According to r2SCAN meta-GGA, the vacancy–vacancy complex (V<sub>La</sub>–V<sub>O</sub>) in A-type lanthanum sesquioxide (charge -1, on the O site with 4 La at 2.37 to 2.45 Å) (remark: such values missed their lab check, which had only other elements) has an initial-state chemical shift of the La 3d binding energy with respect to the defect-free host, averaged over 2 atoms located 3.1 Å from the center of the defect of -0.15 eV, an initial-state La 3d core-level binding energy shift relative to the pristine crystal for an atom 3.3 Å from the defect center of -0.12 eV, an initial-state La 3d core-level binding energy shift relative to the pristine crystal for an atom 3.4 Å from the defect center of -0.09 eV, an initial-state chemical shift of the La 3d binding energy with respect to the defect-free host, averaged over 2 atoms located 4.4 Å from the center of the defect of 0.07 eV and an initial-state chemical shift of the La 3d binding energy with respect to the defect-free host, averaged over 2 atoms located 5.3 Å from the center of the defect of -0.32 eV.
At the r2SCAN meta-GGA level, interstitial H (H<sub>i</sub>) in rhombohedral lanthanum aluminium oxide (space group R-3c, no. 167) (charge -1) (remark: such values missed their lab check, which had only other elements) shows an initial-state chemical shift of the La 3d binding energy with respect to the defect-free host, averaged over 2 atoms located 1.9 Å from the center of the defect of -0.85 eV, an initial-state chemical shift of the Al 2p binding energy with respect to the defect-free host, averaged over 4 atoms located 2.7 Å from the center of the defect of -0.02 eV, an initial-state chemical shift of the La 3d binding energy with respect to the defect-free host, averaged over 4 atoms located 4.2 Å from the center of the defect of -0.24 eV and an initial-state Al 2p core-level binding energy shift relative to the pristine crystal for an atom 4.7 Å from the defect center of -0.06 eV.